Formula  Space group  System  Theory  Remark  Result
YRuGa3  Pm-3m  indium at the gallium position (10-fold site), 1-in-18 replacement  r2SCAN  -  mean density of states in a window of roughly ±0.4 eV centred on EF 0.395 states/eV per atom
CoAu2Ga2  P3m1  -  vdW-DF-cx  -  mean density of states in a window of roughly ±0.4 eV centred on EF 0.727 states/eV per atom; spin polarization near EF -39.76 %; maximum local spin moment 0.890 μB
Zr4PtCu  P4/mmm  neutral Pt-on-Zr antisite (14-fold site), 24-atom cell  optB88-vdW  -  mean density of states in a window of roughly ±0.4 eV centred on EF 0.821 states/eV per atom
ScOsGe  P-62m  Si substituting for Ge (next to 6 Os and 3 Sc), 1 in 9  HSE06  -  mean density of states in a window of roughly ±0.4 eV centred on EF 0.144 states/eV per atom
Ba2SrCr2O8  R3m  neutral Ba vacancy (6-fold site), 26-atom cell  r2SCAN-L  -  mean density of states in a window of roughly ±0.4 eV centred on EF 0.322 states/eV per atom; spin polarization near EF 69.34 %; total spin moment ms of the cell 2 μB; maximum local spin moment 0.876 μB
Sr2Ca2Au  C2/m  -  HSE06  -  mean density of states in a window of roughly ±0.4 eV centred on EF 0.821 states/eV per atom
ordered Sr0.75Ca0.25Al2  Cm  zirconium at the strontium position (next to 12 Al, 1 Ca and 3 Sr), 1-in-9 replacement  r2SCAN  -  mean density of states in a window of roughly ±0.4 eV centred on EF 0.464 states/eV per atom
Zr2AgAl  P4/mmm  -  r2SCAN+D3(BJ)-ATM  -  mean density of states in a window of roughly ±0.4 eV centred on EF 0.734 states/eV per atom
MgSc2Sn2  P4/mbm  -  TPSS  -  mean density of states in a window of roughly ±0.4 eV centred on EF 0.510 states/eV per atom
NiSn2  Fm-3m  neutral tin-site vacancy, 24 atoms/cell  HSE06  doubtful  mean density of states in a window of roughly ±0.4 eV centred on EF 0.350 states/eV per atom
WAl4  Cm  -  HSE06  -  mean density of states in a window of roughly ±0.4 eV centred on EF 0.241 states/eV per atom
SrPd2SiAs  I4mm  neutral interstitial palladium, 25 atoms/cell  optB88-vdW  -  mean density of states in a window of roughly ±0.4 eV centred on EF 0.460 states/eV per atom
LaZn5Ga2  Immm  germanium at the gallium position, 1-in-8 replacement  PBEsol  -  mean density of states in a window of roughly ±0.4 eV centred on EF 0.265 states/eV per atom
FeB-type TiSi  -  magnesium at the silicon position, 12.5% Mg doping  r2SCAN+D3(BJ)-ATM  -  mean density of states in a window of roughly ±0.4 eV centred on EF 0.508 states/eV per atom
Mg3YCu8  P1  neutral copper-site vacancy (site 3 of 4), 36 atoms/cell  MS-B86bl  -  mean density of states in a window of roughly ±0.4 eV centred on EF 0.450 states/eV per atom
ordered Mg0.6Zn0.4  C2/m  -  vdW-DF-cx  -  mean density of states in a window of roughly ±0.4 eV centred on EF 0.309 states/eV per atom
Mo2GaC MAX phase  P63/mmc  -  r2SCAN+SOC  -  mean density of states in a window of roughly ±0.4 eV centred on EF 0.549 states/eV per atom
SrLa2AlO  P4/mmm  -  r2SCAN  -  mean density of states in a window of roughly ±0.4 eV centred on EF 0.486 states/eV per atom
Ca2VIr3  P63/mmc  -  PBEsol  -  mean density of states in a window of roughly ±0.4 eV centred on EF 0.724 states/eV per atom
TaW2Mo2  R-3m  vanadium at the tungsten position, 1-in-14 replacement  PBEsol  -  mean density of states in a window of roughly ±0.4 eV centred on EF 0.467 states/eV per atom
Pd6ZnIn5  C2/m  lithium at the palladium position (next to 7 In, 6 Pd and 1 Zn), 1-in-12 replacement  r2SCAN+rVV10  -  mean density of states in a window of roughly ±0.4 eV centred on EF 0.304 states/eV per atom
Sr3Pd4Bi2Sb2  P-3m1  In substituting for Bi, 1 in 8  AM05  -  mean density of states in a window of roughly ±0.4 eV centred on EF 0.362 states/eV per atom
WPt8  I4/mmm  -  GAM  -  mean density of states in a window of roughly ±0.4 eV centred on EF 0.864 states/eV per atom
Au7Ag5  C2/m  platinum at the silver position (next to 5 Ag and 7 Au), 1-in-15 replacement  LDA  -  mean density of states in a window of roughly ±0.4 eV centred on EF 0.261 states/eV per atom